## SrPb2F6 (space group Immm), (001) surface, 18.6 Å film
PBEsol results
surface energy: 0.30 J/m²

## NbPtS2Se2 (space group Pm, no. 6), 2D sheet, 2L
TASK results
remark: doubtful
work function: 5.03 eV

## K2NiF4-type Ca2SiO4 (space group I4/mmm), Ru substituting for Si, 1 in 5
r2SCAN results
substitution energy: 6.28 eV

## Hf2Nb2TaTi3C8 (space group P1, no. 1)
r2SCAN results
volume: 11.1 Å³ per atom

## MgCdZn6O8 (space group P3m1, no. 156), neutral vacant Zn site (site 1 of 2), 32-atom simulation cell
r2SCAN results
calculated widest gap near the Fermi level: 1.257 eV
calculated gap between filled and empty levels: 0.000 eV

## Cd2SnBr6 (space group C2/m, no. 12), Hg-for-Cd substitution, 1/8 substitution
PET-OMat-S+D3(BJ) (machine-learned potential) results
substitution energy: 1.33 eV

## TaVSi (space group P-62m, no. 189)
HSE12s results
density of states within about 0.4 eV of the Fermi level: 0.157 states/eV per atom
spin polarisation near the Fermi level: -10.61 %
largest spin moment on one atom: 1.746 μB

## rhombohedral graphite (C), S substitutional, 1/50 substitution
HSE12s results
calculated widest gap near the Fermi level: 0.514 eV
calculated gap between filled and empty levels: 0.514 eV
measured: undoped C (diamond, Fd-3m): band gap = 5.47 eV (300 K)

## Pd6NiAg2Sn3 (space group C2/m, no. 12)
vdW-DF-C09 results
remark: doubtful: it includes the strain energy of another functional's geometry
energy of mixing from Pd2NiSn and Pd2AgSn in the P4/mmm structure: 10.62 meV/atom

## BaTa3NbO6 (space group Pmmm, no. 47)
TM results
remark: doubtful: it includes the strain energy of another functional's geometry
energy of mixing from BaNb4O6 and BaTa4O6 in the P4/mmm structure: -3.297 meV/atom

## Ag2Cu3Al (space group P2/m), (110) surface, 9.4 Å film
LDA results
work function: 4.82 eV

## Ni6Zn2N, (111)-cut slab, ~12 Å thick, indexed on the ordered crystal's axes, outermost Ni replaced by Cu
PBEsol+DMFT results
largest lasting moment of a d shell in the paramagnet: 0.104 μB
largest instantaneous moment of a d shell: 1.008 μB
mass enhancement of the quasiparticles: 1.415